First-principles data

bcc Mo(110) / Sc-terminated C15 Al2Sc(111) junction, from bottom to top, 14:4 cell coincidence, strain no more than 1.9%, close-packed rows aligned by PBEsol + Landauer transport (remark: the same calculation in r2SCAN missed its lab check on sharp joins of pure metals; an idealized interface) -> resistance-area product 1.87 fΩ m², average electron reflection coefficient, incident from the bottom Mo 73.9 %, mean electron reflection probability for incidence from the upper Al2Sc 42.6 %, Landauer–Büttiker conductance per unit area 0.3114 ×10¹⁵ S/m²
[1-100] symmetric tilt grain boundary with boundary plane (11-21) in hcp Hf by LAK + Landauer transport (remark: the same calculation in r2SCAN missed its lab check) -> resistance-area product 1.81 fΩ m², mean electron reflection probability 48.0 %, Landauer–Büttiker conductance per unit area 0.2646 ×10¹⁵ S/m²
[1-100] symmetric tilt grain boundary with boundary plane (11-21) in hcp Zr by r2SCAN + Landauer transport (remark: this method missed its lab check) -> resistance-area product 1.86 fΩ m², mean electron reflection probability 47.9 %, Landauer–Büttiker conductance per unit area 0.2579 ×10¹⁵ S/m²
bcc Mo(110)/bcc Ta(110) (4 ML)/bcc Mo(110) trilayer, listed bottom to top, strain ≤ 3.1%, close-packed rows parallel by PBEsol + Landauer transport (remark: the same calculation in r2SCAN missed its lab check on sharp joins of pure metals; an idealized interface) -> resistance-area product 0.738 fΩ m², mean electron reflection probability 46.5 %, Landauer–Büttiker conductance per unit area 0.6296 ×10¹⁵ S/m²
bcc Mo(110) / about 7 Å of melt-quenched MoO2 / fcc Cu(111) junction, mean of 3 small samples, listed from the bottom up, matched at 11:14 surface cells, strained by up to 1.7%, each crystal's close-packed rows turned from the last one's by 4° by r2SCAN + Landauer transport (remark: this method missed its lab check on sharp joins of pure metals; a learned potential made the glass; the film has reacted with the leads) -> resistance-area product 7.75 fΩ m²
the antiphase boundary on (1 1 1) with displacement vector 1/2[1 -1 0] in L12 Al3Lu by PBEsol + Landauer transport (remark: the same calculation in r2SCAN missed its lab check on pure metals' clean boundaries) -> resistance-area product 1.27 fΩ m², mean electron reflection probability 42.4 %, Landauer–Büttiker conductance per unit area 0.3331 ×10¹⁵ S/m²
47° (-3 7 -6)/(-3 1 -6) asymmetric grain boundary in C11b MoSi2 by PBEsol + Landauer transport (remark: the same calculation in r2SCAN missed its lab check on pure metals' clean boundaries; a lower structure may exist; sensitive to the cell, as the crystal has few channels) -> resistance-area product 26.6 fΩ m², mean reflection coefficient for electrons arriving from the (-3 7 -6) grain 78.0 %, mean reflection coefficient for electrons arriving from the (-3 1 -6) grain 80.3 %, Landauer–Büttiker conductance per unit area 0.02980 ×10¹⁵ S/m²
Σ11 (554)/(-1-18)[1-10] asymmetric tilt grain boundary in bcc Ta by PBEsol + Landauer transport (remark: the same calculation in r2SCAN missed its lab check) -> resistance-area product 0.744 fΩ m², mean reflection coefficient for electrons arriving from the (554) grain 56.6 %, mean reflection coefficient for electrons arriving from the (-1-18) grain 57.6 %, Landauer–Büttiker conductance per unit area 0.7678 ×10¹⁵ S/m²
asymmetric 50.1° grain boundary (2 -3 0)/(-2 8 -7) (Σ39) in bcc Mo by r2SCAN + Landauer transport (remark: this method missed its lab check) -> resistance-area product 0.970 fΩ m², mean reflection coefficient for electrons arriving from the (2 -3 0) grain 53.8 %, mean reflection coefficient for electrons arriving from the (-2 8 -7) grain 53.1 %, Landauer–Büttiker conductance per unit area 0.5508 ×10¹⁵ S/m²
Σ21 (541)[-111] symmetric tilt grain boundary in bcc Nb by LAK + Landauer transport (remark: the same calculation in r2SCAN missed its lab check) -> resistance-area product 0.544 fΩ m², mean electron reflection probability 50.1 %, Landauer–Büttiker conductance per unit area 0.9215 ×10¹⁵ S/m²
asymmetric 61.9° grain boundary (1 -5 5)/(-7 -1 1) (Σ17) in CsCl-type RhAl by r2SCAN + Landauer transport (remark: this method missed its lab check on pure metals' clean boundaries; a form of nearly equal energy has another resistance) -> resistance-area product 6.18 fΩ m², mean reflection coefficient for electrons arriving from the (1 -5 5) grain 71.6 %, mean reflection coefficient for electrons arriving from the (-7 -1 1) grain 74.5 %, Landauer–Büttiker conductance per unit area 0.1183 ×10¹⁵ S/m²
junction of two C54 TiSi2(001) slabs with an interlayer of 6.8 chlorine atoms per nm², bottom-to-top sequence, in-plane close-packed directions aligned, indexed with a < b < c by r2SCAN + Landauer transport (remark: this method missed its lab check on sharp joins of pure metals; an idealized interface; a lower structure may exist) -> resistance-area product 12.7 fΩ m², mean electron reflection probability 87.2 %, Landauer–Büttiker conductance per unit area 0.06885 ×10¹⁵ S/m²
the Σ51 (551)[1-10] symmetric tilt grain boundary in rock-salt HfN by r2SCAN + Landauer transport (remark: this method missed its lab check on pure metals' clean boundaries; a lower structure may exist; may not be converged) -> resistance-area product 0.852 fΩ m², mean electron reflection probability 49.6 %, Landauer–Büttiker conductance per unit area 0.5824 ×10¹⁵ S/m²
the (103)[010] symmetric tilt grain boundary in θ-CuAl2 by PBEsol + Landauer transport (remark: the same calculation in r2SCAN missed its lab check on pure metals' clean boundaries; may include another fault beside the boundary) -> resistance-area product 0.778 fΩ m², mean electron reflection probability 46.2 %, Landauer–Büttiker conductance per unit area 0.5938 ×10¹⁵ S/m²
(31-41) twin boundary in WC-type WC by r2SCAN + Landauer transport (remark: this method missed its lab check on pure metals' clean boundaries) -> resistance-area product 7.92 fΩ m², mean electron reflection probability 68.3 %, Landauer–Büttiker conductance per unit area 0.08623 ×10¹⁵ S/m²
the asymmetric 46.4° grain boundary (12 -11 5)/(16 -3 -5) (Σ29) in CsCl-type RuAl by PBEsol + Landauer transport (remark: the same calculation in r2SCAN missed its lab check on pure metals' clean boundaries) -> resistance-area product 1.19 fΩ m², mean reflection coefficient for electrons arriving from the (12 -11 5) grain 62.3 %, mean reflection coefficient for electrons arriving from the (16 -3 -5) grain 60.8 %, Landauer–Büttiker conductance per unit area 0.5165 ×10¹⁵ S/m²
antiphase boundary on (0 0 1) with displacement vector 1/2[1 0 0] in fluorite CoSi2 by PBEsol + Landauer transport (remark: the same calculation in r2SCAN missed its lab check on pure metals' clean boundaries) -> resistance-area product 1.18 fΩ m², mean electron reflection probability 48.7 %, Landauer–Büttiker conductance per unit area 0.4117 ×10¹⁵ S/m²
the CsCl-type RhAl(110) / one sheet of graphene / CsCl-type RhAl(110) junction, listed from the bottom up, matched at 5:12:5 surface cells, strained by up to 0.6%, each crystal's close-packed rows turned from the last one's by 5° then 5°, taking the sheet's zigzag rows by r2SCAN + Landauer transport (remark: this method missed its lab check on sharp joins of pure metals; an idealized interface) -> resistance-area product 103 fΩ m², mean electron reflection probability 97.7 %, Landauer–Büttiker conductance per unit area 0.009461 ×10¹⁵ S/m²
the hcp Ru(0001) / Ca-terminated CrB-type CaSi(010) junction, listed from the bottom up, matched at 6:2 surface cells, strained by up to 2%, close-packed rows parallel by PBEsol + Landauer transport (remark: the same calculation in r2SCAN missed its lab check on sharp joins of pure metals; an idealized interface; may not be converged; sensitive to the cell, as the crystal has few channels; a lower structure may exist) -> resistance-area product 7.91 fΩ m², average electron reflection coefficient, incident from the bottom Ru 94.7 %, mean electron reflection probability for incidence from the upper CaSi 46.9 %, Landauer–Büttiker conductance per unit area 0.08960 ×10¹⁵ S/m²
Σ33 (441)[1-10] symmetric tilt grain boundary in fcc Cu by LAK + Landauer transport (remark: the same calculation in r2SCAN missed its lab check; a lower structure may exist; may depend on the cell's size) -> resistance-area product 0.224 fΩ m², mean electron reflection probability 20.6 %, Landauer–Büttiker conductance per unit area 0.9217 ×10¹⁵ S/m²
bcc Mo(110)/7-atomic-layer hcp Ti(0001)/bcc Mo(110) sandwich, bottom layer first, 15, 14 and 15 surface cells matched in that order, strain at most 0.9%, close-packed rows parallel by LAK + Landauer transport (remark: the same calculation in r2SCAN missed its lab check on sharp joins of pure metals; an idealized interface) -> resistance-area product 4.15 fΩ m², mean electron reflection probability 82.0 %, Landauer–Büttiker conductance per unit area 0.1977 ×10¹⁵ S/m²
asymmetric 33.6° grain boundary (-2 -13 5)/(-3 -3 2) (Σ33) in fcc Ir by PBEsol + Landauer transport (remark: the same calculation in r2SCAN missed its lab check) -> resistance-area product 0.664 fΩ m², mean reflection coefficient for electrons arriving from the (-2 -13 5) grain 58.2 %, mean reflection coefficient for electrons arriving from the (-3 -3 2) grain 55.9 %, Landauer–Büttiker conductance per unit area 0.8594 ×10¹⁵ S/m²
the asymmetric 85° grain boundary (1 -1 0 1)/(-5 6 -1 -7) in hcp Ru by LAK + Landauer transport (remark: the same calculation in r2SCAN missed its lab check) -> resistance-area product 0.640 fΩ m², mean reflection coefficient for electrons arriving from the (1 -1 0 1) grain 50.9 %, mean reflection coefficient for electrons arriving from the (-5 6 -1 -7) grain 51.9 %, Landauer–Büttiker conductance per unit area 0.8031 ×10¹⁵ S/m²
the fcc Ir(111) / Mo-terminated A15 Mo3Si(001) junction, listed from the bottom up, matched at 15:4 surface cells, strained by up to 1.1%, each crystal's close-packed rows turned from the last one's by 14° by r2SCAN + Landauer transport (remark: this method missed its lab check on sharp joins of pure metals; an idealized interface; may not be converged) -> resistance-area product 1.45 fΩ m², average electron reflection coefficient, incident from the bottom Ir 77.4 %, mean electron reflection probability for incidence from the upper Mo3Si 46.9 %, Landauer–Büttiker conductance per unit area 0.4292 ×10¹⁵ S/m²